First-principles data

InAl3Sb4 in R3m, No. 160 was studied in HISS, where its atomic volume equals 30.3 Å³ per atom. Within HSE06 hybrid DFT, Ba2YZrO6 in C2/m, No. 12 ((001) plane strained biaxially by +1.2%) is found to have an atomic volume of 16.0 Å³ per atom. AuAgCu2 in P4/mmm was studied in EAM (force field), where its bulk modulus equals 126 GPa. Within DFT-LDA, dithallium selenide in P-3m1, No. 164 (using the In2Se cell parameters) is found to have a N(E) within ~0.2 eV of EF of 0.204 states/eV per atom. Within r2SCAN meta-GGA, KRbLaYTe2S2 in P2/m, No. 10 is found to have a density of 4.094 g/cm3, an average nearest-neighbor distance of 3.042 Å, a lattice parameter a of 7.628 Å, a unit cell dimension b of 4.411 Å, a unit-cell parameter c of 8.628 Å and a lattice angle β of the conventional cell of 110.2 deg. Mg5Se2Te3 in R3m, No. 160 was studied in r2SCAN meta-GGA, where its density equals 3.587 g/cm3, its average nearest-neighbor distance equals 2.673 Å, its lattice parameter a equals 4.422 Å, its unit-cell parameter c equals 54.31 Å and its average distance from the Mg site to its 4 nearest neighbors equals 2.713 Å. Within DFT (PBEsol), KNa5H4F2 in Cmmm is found to have a static εr of 11.5. Within HSE06 hybrid DFT, SrPt4In in F-43m, No. 216 is found to have a calculated bandgap of 0.00 eV. Within DFT (PBEsol), CuAu2SbSe4 in I-4, No. 82 (remark: doubtful: the cell and its end members may not have kept one structure) is found to have an alloy formation enthalpy from the I-42m parent compounds Cu3SbSe4 and Au3SbSe4 of 1.905 meV atom⁻¹. In2SnSTe2 in P3m1, No. 156 was studied in DFT (PBEsol), where its atomic volume equals 27.3 Å³ per atom. Within r2SCAN meta-GGA, BaCo2B2 in I4/mmm, No. 139 is found to have a ΔEf of -0.24 eV atom⁻¹. boron monosulfide in Fmm2, No. 42 was studied in DFT-LDA, where its ΔEf equals -0.56 eV atom⁻¹.